crystal, case, functional, remark, 0 K thermochemical limit for the reaction [eV]
the gas-phase dissociative ionization e⁻ + SiMe3Et → SiMe3⁺ + C2H5 + 2 e⁻, -, ωB97M-V//ωB97X-D3(BJ), not checked against measurements, 9.88
the gas-phase dissociative electron attachment e⁻ + RuO2H2 → Ru(O)H2⁻ + O, -, PBE0-D3(BJ)//ωB97X-D3(BJ), not checked against measurements, 3.55
dissociative ionization of gaseous Hf(SiH3)Cl3 into Hf(SiH3)Cl2 + Cl⁺ + 2 e⁻ by electron impact, -, B2GP-PLYP-D3(BJ)//ωB97X-D3(BJ), not checked against measurements, 18.35
reaction TaOCl(g) + e⁻ → TaCl⁻(g) + O(g), -, PBE0-D3(BJ)//ωB97X-D3(BJ), not checked against measurements; a ground state's spin is unsure; lacks the spin-orbit correction, 6.96
the gas-phase dissociative ionization e⁻ + Si(nPr) → Si⁺ + nPr + 2 e⁻, -, r2SCAN-D4//ωB97X-D3(BJ), not checked against measurements, 10.95
ionizing electron–molecule collision e + Ti(NH2) → NH2 + Ti⁺ + 2e in the gas phase, -, PBE0-D3(BJ)//ωB97X-D3(BJ), not checked against measurements, 10.05
gas-phase DEA reaction IrHF + e⁻ → IrF + H⁻, -, r2SCAN-D4//ωB97X-D3(BJ), "not checked against measurements; includes a large, rough spin-orbit shift; a ground state's spin is unsure", 2.19
gas-phase ion-pair formation e⁻ + AlH(nPr) → AlH⁻ + nPr⁺ (rearranged) + e⁻, -, PBE0-D3(BJ)//ωB97X-D3(BJ), not checked against measurements, 8.71
the gas-phase dissociative electron attachment e⁻ + GeBr2 → GeBr⁻ + Br, -, B2GP-PLYP-D3(BJ)//ωB97X-D3(BJ), not checked against measurements, 2.11
reaction IrCl3Br(g) + e⁻ → IrCl2Br⁻(g) + Cl(g), -, r2SCAN-D4//ωB97X-D3(BJ), not checked against measurements; a ground state's spin is unsure, -0.50
gas-phase dissociative electron attachment e⁻ + Sn(vinyl) → Sn + C2H3⁻, -, ωB97M-V//ωB97X-D3(BJ), not checked against measurements; an atom's spin-orbit lowering may be too small, 1.95
the gas-phase dissociative ionization e⁻ + CF2ClBr → CF2Br + Cl⁺ + 2 e⁻, -, r2SCAN-D4//ωB97X-D3(BJ), -, 16.32
electron-attachment-induced OH loss from gas-phase SnH2(OH) giving SnH2⁻, -, PBE0-D3(BJ)//ωB97X-D3(BJ), not checked against measurements, 1.48
gas-phase CF2⁺ production via e⁻ + C2F3 → CF2⁺ + CF + 2e⁻, parent molecule: trifluorovinyl radical, ωB97M-V//ωB97X-D3(BJ), not checked against measurements, 14.07
gas-phase dissociative electron attachment e⁻ + HfCl3(OiPr) → HfCl3⁻ + OiPr, -, r2SCAN-D4//ωB97X-D3(BJ), not checked against measurements, 4.20
electron-attachment-induced SiH3 loss from gas-phase Te(SiH3)Cl giving TeCl⁻, -, r2SCAN-D4//ωB97X-D3(BJ), not checked against measurements, 0.14
gas-phase dissociative ionization e⁻ + AlH(NEt2) → AlH⁺ + NEt2 + 2 e⁻, -, B2GP-PLYP-D3(BJ)//ωB97X-D3(BJ), not checked against measurements, 10.61
gas-phase ion-pair formation e⁻ + GeH2(py) → GeH2⁻ + pyridine⁺ + e⁻, py: pyridine, PBE0-D3(BJ)//ωB97X-D3(BJ), not checked against measurements, 8.90
gas-phase ion-pair formation e⁻ + PH2Me → PHMe⁺ + H⁻ + e⁻, -, CCSD(T)//ωB97X-D3(BJ), not checked against measurements, 11.40
gas-phase ion-pair formation e⁻ + RhMeCl → RhMe⁺ + Cl⁻ + e⁻, -, B2GP-PLYP-D3(BJ)//ωB97X-D3(BJ), not checked against measurements; spin-contaminated, 7.79
dissociative ionization of gaseous HfCl3(O2CH) into HfCl2(O2CH) + Cl⁺ + 2 e⁻ by electron impact, -, ωB97M-V//ωB97X-D3(BJ), not checked against measurements, 18.17
the gas-phase dissociative ionization e⁻ + CHClBr → CHCl + Br⁺ + 2 e⁻, -, B2GP-PLYP-D3(BJ)//ωB97X-D3(BJ), not checked against measurements; a ground state's spin is unsure, 14.68
the gas-phase dissociative ionization e⁻ + Zn(tBu)2 → Zn(tBu) + tBu⁺ + 2 e⁻, -, r2SCAN-D4//ωB97X-D3(BJ), not checked against measurements, 8.86
reaction IrBr4(g) + e⁻ → IrBr3⁻(g) + Br(g), -, CCSD(T)//ωB97X-D3(BJ), not checked against measurements; a ground state's spin is unsure, -1.68
the gas-phase dissociative ionization e⁻ + GaMe → Ga + CH3⁺ + 2 e⁻, -, CCSD(T)//ωB97X-D3(BJ), not checked against measurements, 12.47
the gas-phase ion-pair formation e⁻ + ZnCpEt → ZnEt⁺ + Cp⁻ + e⁻, -, B2GP-PLYP-D3(BJ)//ωB97X-D3(BJ), not checked against measurements, 8.15
the gas-phase dissociative electron attachment e⁻ + Al(OiPr) → Al + OiPr⁻, -, CCSD(T)//ωB97X-D3(BJ), not checked against measurements, 3.33
electron-impact ion-pair formation from gas-phase PHBr2 giving PBr2⁺ and H⁻, -, PBE0-D3(BJ)//ωB97X-D3(BJ), not checked against measurements, 10.81
gas-phase DEA reaction RhCl2Br + e⁻ → RhClBr + Cl⁻, -, ωB97M-V//ωB97X-D3(BJ), not checked against measurements; a ground state's spin is unsure, -1.56
gas-phase dissociative ionization e⁻ + Si(iBu)Cl2 → Si(iBu)Cl + Cl⁺ + 2 e⁻, -, ωB97M-V//ωB97X-D3(BJ), not checked against measurements, 16.28
the gas-phase dissociative electron attachment e⁻ + TaH2F3 → TaHF3 + H⁻, -, B2GP-PLYP-D3(BJ)//ωB97X-D3(BJ), not checked against measurements, 2.27
gas-phase ion-pair formation e⁻ + PH2(OtBu) → PH(OtBu)⁺ + H⁻ + e⁻, -, CCSD(T)//ωB97X-D3(BJ), not checked against measurements, 9.88